{"formula": "PtPdAgGa", "sg": "P4mm", "xc": "HSEsol", "density of states within about 0.2 eV of the Fermi level [states/eV per atom]": 0.206, "mean Fermi velocity [10⁵ m/s]": 11.11}
{"formula": "AlIn3O", "sg": "Pm-3m", "case": "same cell size and shape as Sc3AlO", "xc": "mBEEF", "density of states within about 0.2 eV of the Fermi level [states/eV per atom]": 0.419}
{"formula": "Sr2LaWO6", "sg": "C2/m", "case": "-0.5% biaxial strain in the (001) plane", "xc": "GGA-PBEsol", "density of states within about 0.2 eV of the Fermi level [states/eV per atom]": 0.419, "energy relative to the unstrained cell [meV/atom]": 0.373, "mean in-plane stress, positive in tension [GPa]": -0.766}
{"formula": "Ga5FeU", "sg": "P4/mmm", "case": "[110] axis strained uniaxially by +2%", "xc": "PBEsol+SOC", "remark": "doubtful", "density of states within about 0.2 eV of the Fermi level [states/eV per atom]": 1.002, "largest spin moment on one atom [μB]": 0.010}
{"formula": "IrB2", "sg": "Pmmn", "case": "pressure: 20 GPa", "xc": "WC", "density of states within about 0.2 eV of the Fermi level [states/eV per atom]": 0.257}
{"formula": "ZnNi2Y", "sg": "Pmma", "case": "[100], [001] shear strain component = +1.2%", "xc": "GGA-PBEsol", "density of states within about 0.2 eV of the Fermi level [states/eV per atom]": 0.702, "energy relative to the unstrained cell [meV/atom]": 0.110, "shear stress [GPa]": 0.212}
{"formula": "CdTi2Cl4", "sg": "C2/m", "case": "same cell size and shape as Ti2CdBr4", "xc": "DFT-LDA", "density of states within about 0.2 eV of the Fermi level [states/eV per atom]": 0.405}
{"formula": "Co2YGe2", "sg": "I4/mmm", "xc": "r²SCAN", "density of states within about 0.2 eV of the Fermi level [states/eV per atom]": 0.516}
{"formula": "Pt3SSe3Te2", "sg": "Cm", "xc": "rev-vdW-DF2", "density of states within about 0.2 eV of the Fermi level [states/eV per atom]": 0.251}
{"formula": "Sn4Co", "sg": "Ccce", "case": "same cell size and shape as AuSn4", "xc": "HSE", "density of states within about 0.2 eV of the Fermi level [states/eV per atom]": 0.465}
{"formula": "Hf3Te2", "sg": "I4/mmm", "case": "ε_biax = +2.4% in the (001) plane, all other strains zero", "xc": "rVV10", "density of states within about 0.2 eV of the Fermi level [states/eV per atom]": 0.640, "energy relative to the unstrained cell [meV/atom]": 17.40, "mean in-plane stress, positive in tension [GPa]": 4.361}
{"formula": "ZnCuRuMg", "sg": "Pmmm", "case": "+3.6% isotropic strain within the (001) plane", "xc": "vdW-DF2", "density of states within about 0.2 eV of the Fermi level [states/eV per atom]": 0.553, "mean Fermi velocity [10⁵ m/s]": 3.459, "energy relative to the unstrained cell [meV/atom]": 19.68, "mean in-plane stress, positive in tension [GPa]": 5.330}
{"formula": "MgGe2", "sg": "R-3m", "xc": "WC", "density of states within about 0.2 eV of the Fermi level [states/eV per atom]": 0.268, "mean Fermi velocity [10⁵ m/s]": 7.870}
{"formula": "Cu3Pt4Mn", "sg": "Pmmm", "xc": "BEEF-vdW", "density of states within about 0.2 eV of the Fermi level [states/eV per atom]": 0.614, "spin polarisation near the Fermi level [%]": 27.35, "largest spin moment on one atom [μB]": 3.718}
{"formula": "AlGa2Ni4Gd", "sg": "R-3m", "xc": "r²SCAN", "density of states within about 0.2 eV of the Fermi level [states/eV per atom]": 0.489, "spin polarisation near the Fermi level [%]": -12.84, "largest spin moment on one atom [μB]": 6.869}
{"formula": "TiOCl", "sg": "Pmmn", "case": "uniaxial [010] strain of -2.25%, laterally clamped", "xc": "r²SCAN+D3(BJ)", "remark": "doubtful: the average over energy may be far from the value at the Fermi level itself, and can even change the other way", "density of states within about 0.2 eV of the Fermi level [states/eV per atom]": 0.501}